{"compound": "SnSSe", "space_group": "P3m1", "system": "sheet, 2 layers", "method": "LDA", "electron affinity (EA) [eV]": 5.8}